LAK on r2SCAN geometries run on amorphous In-Ga-Zn-O (In:Ga:Zn = 1:4:1), O atom (bonded to 3 Ga; 2.82 Å from the defect) at an O vacancy with one H 2.6 Å away (charge -1; as H on metal; the missing O was bonded to 1 In and 2 Ga; the metals nearest to the vacant site are Ga at 1.4 Å, In at 1.9 Å, Ga at 2.1 Å, Zn at 3.1 Å and Ga at 3.4 Å) (remark: such values missed their lab check; a learned potential made the glass; metals trap two of the electrons, and in HSE06 such forms are almost never as stable as charge +1) finished: nuclear quadrupole coupling constant C_Q of ¹⁷O = 4.52 MHz
LAK on r2SCAN geometries run on amorphous In-Ga-Zn-O (In:Ga:Zn = 3:1:2), O atom (bonded to 2 In and 2 Zn; to 3 In and 1 Zn without the defect; 2.58 Å from the defect) at an O vacancy holding two H (charge 0; as two H on metals; the missing O was bonded to 4 In; nearest metals In at 2.1 Å, In at 2.2 Å, In at 2.5 Å, In at 2.5 Å and Ga at 3.6 Å) (remark: such values missed their lab check; a learned potential made the glass) finished: nuclear quadrupole coupling constant C_Q of ¹⁷O = -3.02 MHz